First-principles data

We ran r2SCAN+rVV10 on the (103) surface plane of CaNb2Ir2 (I4/mmm, #139) and found that its surface energy is 2.05 J/m².

We ran r2SCAN on the (010) surface plane of Ni5Cu6 (C2/m, #12) and found that its surface energy is 2.11 J/m².

We ran r2SCAN+rVV10 on the (110) surface plane of Sr4As2O (I4/mmm, #139) and found that its surface energy is 0.75 J/m².

We ran r2SCAN on the (01-15) surface plane of Y3Cu2Al7 (R-3m, #166) and found that its surface energy is 1.50 J/m².

We ran r2SCAN on the (001) surface of Sr2Sc2Ge2O (I4/mmm) and found that its surface energy is 0.39 J/m².

When the (001) surface plane of ErNiIr (Imma, #74) (another cut, no spin) is calculated with r2SCAN, the surface energy is 1.92 J/m².

When the (100) surface of YMoO3 (Pnma) is calculated with r2SCAN+U+rVV10, the surface energy is 1.89 J/m².

When the (11-1) surface plane of CdZn15Si8O40 (P1, #1) is calculated with r2SCAN (remark: may be polar), the surface energy is 1.03 J/m².

We ran r2SCAN+rVV10 on the (001) surface plane of CsGaP (Immm, #71) and found that its surface energy is 0.30 J/m².

When the (0001) surface plane of Sc3GaO6 (R-3, #148) is calculated with r2SCAN, the surface energy is 1.58 J/m².

When the (1-12) surface of Sr5Bi3O12 (P-1) is calculated with r2SCAN, the surface energy is 0.89 J/m².

When the (10-10) surface of Co2Al (P-3m1) is calculated with r2SCAN, the surface energy is 2.46 J/m².

When the (11-1) surface plane of Nd5Ir2 (C2/c, #15) is calculated with r2SCAN, the surface energy is 0.99 J/m².

When the (10-1) surface plane of Bi2W3O10(TeO3)2 (C2/c, #15) is calculated with r2SCAN, the surface energy is 0.39 J/m².

When the (321) surface plane of Ba2AuBi (Fm-3m, #225) is calculated with r2SCAN, the surface energy is 0.50 J/m².

We ran r2SCAN on the (110) surface of Cr4Al (I4/m) and found that its surface energy is 2.48 J/m².

We ran r2SCAN on the (100) surface of Ca7Hg(O2)8 (P1) and found that its surface energy is 0.51 J/m².

We ran r2SCAN+rVV10 on the (011) surface of Cs3Y3HgCd2Se9 (Cmcm) and found that its surface energy is 0.48 J/m².

When the (102) surface plane of MgZnSi2P4 (I-4, #82) is calculated with r2SCAN, the surface energy is 0.94 J/m².

When the (111) surface plane of Ga2GeI8 (C2/m, #12) is calculated with r2SCAN+rVV10, the surface energy is 0.16 J/m².

We ran r2SCAN on the (101) surface plane of BaZnAsF (P4/nmm, #129) and found that its surface energy is 0.58 J/m².

When the (13-41) surface plane of Ba2F5 (R-3m, #166) is calculated with r2SCAN+rVV10 (remark: may be polar), the surface energy is 0.51 J/m².

We ran r2SCAN+U on the (101) surface plane of Y7GaCr8Te8O48 (P-1, #2) (remark: may be polar) and found that its surface energy is 1.30 J/m².

When the (111) surface of Ag9GaSe6 (P213) is calculated with r2SCAN+rVV10, the surface energy is 0.58 J/m².

When the (21-30) surface of W2Al (P-3m1) is calculated with r2SCAN, the surface energy is 2.76 J/m².

We ran r2SCAN on the (11-20) surface plane of Y2ScGa3O9 (P6_3cm, #185) and found that its surface energy is 0.95 J/m².

When the (001) surface plane of CsNa3Li12Ge4O16 (I4/m, #87) (another cut) is calculated with r2SCAN (remark: may be polar), the surface energy is 1.67 J/m².

We ran r2SCAN on the (100) surface plane of sodium cerium molybdate (I-4, #82) and found that its surface energy is 0.86 J/m².

We ran r2SCAN on the (11-22) surface plane of Zr5Pb3 (P6_3/mcm, #193) and found that its surface energy is 1.38 J/m².

We ran r2SCAN+rVV10 on the (101) surface plane of CaSnSe2 (I4_1/amd, #141) and found that its surface energy is 0.51 J/m².

We ran r2SCAN on the (121) surface of Gd3Pt4Zn4 (Immm) and found that its surface energy is 1.16 J/m².

We ran r2SCAN on the (110) surface of wurtz-stannite Ag2HgGeS4 (Pmn21) and found that its surface energy is 0.21 J/m².